Computed values

compound; space group; system; functional; remark; result
WPO5; Pnma; +1% biaxial strain in the (001) plane, other dimensions held; GGA-PBEsol; -; "energy relative to the unstrained cell 2.781 meV/atom; mean in-plane stress, positive in tension 3.562 GPa"
Ba4PbSn5O15; P4/mmm; +6.75% [100]/[001] shear strain; LDA; doubtful; hole mass (harmonic mean over directions) 0.988 m_e
SiIn; P63mc; -; vdW-DF; -; "density of states within about 0.2 eV of the Fermi level 0.641 states/eV per atom; mean Fermi velocity 5.874 10⁵ m/s"
GeTaCSn; P3m1; -; LAK; doubtful: it includes the strain energy of another functional's geometry; formation energy 0.82 eV per atom
Mg2GeO2Se2; Cm; -; HSE06@PBE; -; computed band gap 1.62 eV
TiSnS4; Imma; +0.75% biaxial strain in the (100) plane; GGA-PBE; -; computed band gap 0.00 eV
HgZn2O3; P3m1; -; LAK; -; computed band gap 0.00 eV
Sc2InAlO6; R3; -; GW (G0W0@PBE); -; computed smallest direct gap 5.449 eV
GeSi2O6; C2; under biaxial strain of -3% in the (001) plane; PBE+D3; -; computed band gap 4.83 eV
CsPbClI2; Pmmm; -; revTPSS; doubtful: it includes the strain energy of another functional's geometry; formation energy -1.24 eV per atom
AlB3N4; Imm2; -; GFN1-xTB (tight binding); doubtful: it relaxed to a cell whose proportions differ from the given one's by over 8%; hole mass (harmonic mean over directions) 1.355 m_e
Pb2BiTaO6; Amm2; +2.4% biaxial strain in the (001) plane; GGA-PBE; -; mean electron effective mass 0.60 electron masses
TeBr2; P42/mnm; -; rev-vdW-DF2; -; "elastic constant C11 10.36 GPa; elastic constant C12 11.65 GPa; elastic constant C13 3.02 GPa; elastic constant C33 34.18 GPa; elastic constant C44 -2.08 GPa"
Sn2SSe; Pmm2; -1% uniaxial strain along [010]; GGA-PBEsol; -; "energy relative to the unstrained cell 1.189 meV/atom; uniaxial stress, positive in tension -1.496 GPa"
antifluorite Rb2Se; -; -; r2SCAN+D3(BJ)-ATM; without LO-TO splitting; highest zone-center phonon frequency 105 cm⁻¹
In4AlGaN3P3; P3m1; -; LAK; -; density of states within about 0.4 eV of the Fermi level 0.055 states/eV per atom
BaSc2Si2O8; P-3; -; GGA-PBEsol; -; mean electron effective mass 0.54 electron masses
In4P3As; Amm2; -; GFN1-xTB (tight binding); without LO-TO splitting; highest zone-center phonon frequency 331 cm⁻¹
HfZrTiSe6; -; 2D slab; GGA-PBE; -; "lattice constant a 3.712 Å; lattice constant b 19.27 Å; mean distance to the nearest neighbour 2.628 Å; height between the outermost atoms 3.219 Å; shortest distance from Hf to its first shell of neighbours 2.659 Å; longest distance from Hf to its first shell of neighbours 2.698 Å"
SiCO4; P2; -; SevenNet-0 (machine-learned potential); -; formation energy -1.83 eV per atom
RuPbS4; Cmmm; -; GGA-PBEsol; -; volume 21.4 Å³ per atom
Ga4TeSe3; P3m1; +1.5% uniaxial strain along [1-100], other dimensions held; PBE+D3(BJ); -; "mean distance to the nearest neighbour 2.497 Å; shortest distance from Se to its first shell of neighbours 2.510 Å; longest distance from Se to its first shell of neighbours 2.523 Å"
MgAgN; Pnma; -0.8% uniaxial strain along [100]; GGA-PBEsol; -; "longest distance from Mg to its first shell of neighbours 2.238 Å; mean transverse strain 0.330 %"
Hf3Sn3N8; R-3m; -; PET-OMat-S (machine-learned potential); -; bulk modulus 180 GPa
Ga3InAs3Sb; Cm; -; GGA-PBEsol; -; volume 25.6 Å³ per atom
L12 PdAu3; -; uniaxial strain ε = +3% along [001]; GGA-PBEsol; -; lowest optical phonon at the zone centre (negative if imaginary) 90.60 cm⁻¹
In2SbBr; P-6m2; -; PBE+D3(BJ); -; "lattice constant a 4.556 Å; lattice constant c 18.16 Å; density 4.386 g/cm³; mean distance to the nearest neighbour 2.929 Å; shortest distance from Br to its first shell of neighbours 3.057 Å; longest distance from Br to its first shell of neighbours 3.057 Å"
GeSi5N8; I-4; -3% biaxial strain in the (001) plane; SevenNet-l3i5 (machine-learned potential); -; volume 9.7 Å³ per atom
ZrHfC2; Pmmn; at the lattice parameters of ZrTiC2; r²SCAN; -; "mean distance to the nearest neighbour 2.255 Å; mean distance from the Hf site to its 6 nearest neighbours 2.260 Å"
GeZr2O6; Immm; -; rigid-ion Morse (force field); -; volume 10.4 Å³ per atom
Sn3S4Se2; P-3m1; +1.5% biaxial strain in the (0001) plane, other dimensions held; PBE+D3(BJ); -; mean electron effective mass 0.37 electron masses
In3AlO6; R3; under biaxial strain of -1.6% in the (0001) plane; LDA; doubtful; hole mass (harmonic mean over directions) 2.525 m_e